Simulation summary

| compound | symmetry | case | method | remark | result |
|---|---|---|---|---|---|
| ordered Ba0.5Sr0.5Sb | P-62m, #189 | - | r2SCAN+rVV10 | - | convex hull distance ΔE_hull 14 meV/atom; cohesion energy 3.63 eV/atom; mass per unit volume 4.86 g/cm³; E_form (SOC) -1.192 eV/atom |
| Cs2K3TlCl6 | C2/m, #12 | - | r2SCAN + SOC | - | spin-splitting energy ΔE (VB) 0.00 meV; valence-band spin-splitting strength αv 0.00 eV Å; SOC-induced conduction-band spin splitting 0.00 meV; conduction-band spin-splitting constant α 0.00 eV Å |
| Mg2Ir5ZnP2 | P4/mbm, #127 | - | DFT-r2SCAN | - | density of states at the Fermi energy including spin-orbit interaction 0.25 per eV per atom; binding energy per atom relative to free atoms (SOC included) 4.85 eV/atom |
| ScPd2In4 | P4/mmm | - | DFT-r2SCAN | - | average net Bader charge per Sc atom 1.43 e; average net Bader charge per Pd atom -0.97 e; average net Bader charge per In atom 0.13 e |
| Cr2Ni3Pt3 | Pmmm, #47 | - | DFT-r2SCAN | - | d ln M/d ln V 1.57; bulk modulus B 204 GPa |
| LaMnSi2 | P21/m, #11 | - | DFT-r2SCAN | - | n(Si 3p) per atom summed over filled states 3.0; EF-referenced center of mass of the occupied Si 3p partial DOS -3.35 eV |
| Ba4SrInAl5 | P-6m2, #187 | - | DFT-r2SCAN | metallic, and in good metals electrons carry most of the heat | Pugh's ductility index (B/G) 1.72; longitudinal wave velocity 3.51 km/s; transverse sound velocity 2.01 km/s; mean sound speed 2.23 km/s; Debye temperature θD 208 K; minimum lattice thermal conductivity 0.41 W/(m·K) |
| Ba3NbF10 | Cmcm | - | DFT-r2SCAN | - | effective hole mass along the crystallographic c axis 27 m_e |
| TeCl | C2/m | - | r2SCAN+rVV10 | - | volume per atom 29.4 Å^3/atom |
| Ta14WIr | Cmmm, #65 | 193Ir Mössbauer parameters | DFT-r2SCAN | - | δIS (Ir, rel. to Ir metal) 1.17 mm/s |
| FeGe2F6 | C2/c, #15 | - | r2SCAN+U+rVV10 | - | average net Bader charge per Fe atom 1.60 e; average net Bader charge per Ge atom 1.51 e; average net Bader charge per F atom -0.77 e |
| Ca3MgO4 | Pmmm, #47 | - | DFT-r2SCAN | - | n(O 2p) per atom summed over filled states 5.4; occupied O 2p band center relative to the valence band maximum -1.23 eV |